Simulation summary

According to DD-RSH-CAM, a germanium-for-gallium substitution (GeGa) in CuAu-ordered GaAlAs2 (#115) (alloy with an ordered atomic arrangement) (remark: not converged with the cell's size; a lower state may be missing; a charge may not be stable; this method missed its lab check) has a charge-state transition level (0/−) under the CBM of 0.10 eV.
At the DFT (r2SCAN) level, an O atom (bonded to 1 In and 2 Ga at 1.85 to 2.18 Å) in amorphous In-Ga oxide (In:Ga = 1:1) (defect-free, quenched sample 7) (remark: such values missed their lab check; a learned potential made the glass; the sign means little, as η is near 1) shows a C_Q(¹⁷O) of 2.53 MHz and an asymmetry parameter η of the electric field gradient tensor of 0.92.
According to DFT (r2SCAN), a Zn atom (bonded to 3 O; 3.97 Å from the defect) at an O vacancy with one H 4.1 Å away (charge +1; as H on metal; the missing O was bonded to 2 Ga and 1 Zn; the metals nearest to the vacant site are Zn at 2.0 Å, Ga at 2.5 Å, Ga at 3.3 Å, In at 3.6 Å and In at 3.7 Å) in amorphous InGaZnO4 of low density (4.75 g/cm³) (remark: not checked against measurements; a learned potential made the glass; includes a lasting rearrangement of the glass; without the cell's charged background, about 0.2 eV higher per unit of positive charge; with the core hole its sign may differ) has an initial-state contribution to the Zn 1s binding energy shift from the average over Zn atoms in the defect-free film of 0.48 eV and a change in the atom's initial-state Zn 1s binding energy on introducing the defect of 0.05 eV.
According to ωB97X-D3(BJ), the transition state of the gas-phase protolysis MoF5 + CH3CH(CH3)OH → Mo(CH3CH(CH3)O)F4 + HF (doublet path) has an imaginary frequency ν‡ (absolute value) of 674 1/cm, a Hirshfeld fragment charge (first reactant) of -0.13 e and a total spin population on the atoms of the first reactant of 0.98.
According to harmonic transition-state theory on optB88-vdW//rev-vdW-DF2, Ir(acac)(CO)2* → Ir(CH3C(O)CC(CH3)O)(CO)2* + H* on Ir(111) with 5.6 preadsorbed NH per nm² (1.61 nm² cell, acac: acetylacetonate) (remark: the same calculation in rev-vdW-DF2 missed its lab check on clean surfaces' barriers; the layer has a lower arrangement that the search missed; the barrier may be far too high, as the path may not begin at the reactant's lowest pose; the layer rearranges into a higher form than its reference, and a lower one may exist; the search may have missed a lower arrangement of the layer; may be too fast, as any rise to the separated fragments isn't counted) has a log10(k_1/s⁻¹), forward step, T = 200 °C of -1.7, a log10(k_1/s⁻¹), forward step, T = 300 °C of 0.8, a log10(k_1/s⁻¹), forward step, T = 400 °C of 2.6 and a log10 of the reactive sticking coefficient at 300 °C, neglecting site blocking by the layer of 0.0.
At the hybrid DFT (HSE06) level, a manganese-for-zirconium substitution (MnZr) in monoclinic ZrO2 (#14) (M_tot = 3 μ_B at q = 0, M_tot = 4 μ_B at q = -1) (remark: such barriers missed their lab check, and real ones can be far lower) shows an electron capture barrier from Marcus theory (initial charge state 0) of 0.84 eV.
At the r²SCAN on r²SCAN+rVV10 geometries level, a surface Ge atom (bonded to 3 Ge, and to F of the adsorbate; 0.5 Å below the adsorbate-free surface's top heavy atom; one of 2 alike) beside the adsorbed product of the step WF5* → WF4* + F* (earlier: WF6 dissociates at its bond to F) on bare Ge(100), with buckled dimers (p(2×2)) (coverage 0.78 per nm²) (remark: the product may have lower forms) shows an atoms-in-molecules (AIM) charge on Ge in the ground state of 0.65 e and a spread of the Ge 3d5/2 initial-state shifts across like atoms (highest minus lowest) of 0.18 eV.
At the PBEsol on HSE06 geometries level, Si on Ga's site next to Ti on Ga's site in β-Ga2O3 (C2/m) (charge +1, spin 1/2, on the Ga site with 4 O at a mean 1.84 Å and the Ga site with 6 O at a mean 2.00 Å, about Cs symmetry, nucleus: Ga with 6 O at 1.93 to 2.08 Å, 3.07 Å from the atom with the most spin, mean of 2 alike) shows a ⁶⁹Ga quadrupolar coupling constant C_Q of -6.27 MHz and a N↑ − N↓ in the atom's Voronoi cell of 0.015 electrons.